Calculated properties

crystal  system  method  bond length from In to the ligand's alcohol O [Å]  bond distance from indium to the nearest carboxyl oxygen of the ligand [Å]  maximum In–O(carboxyl) bond distance [Å]  d_min(In–OH2) [Å]  maximum In–O distance to coordinated water [Å]
neutral complex [In(C₆H₅O₇)(H₂O)₃] in water  octahedral, singlet, ligand bound by 1 alcohol O and 2 carboxyl O, protonated at carboxyl O; ligand, in any protonation state: citrate  B3LYP-D4/C-PCM with no outer waters  2.106  2.160  2.179  2.217  2.236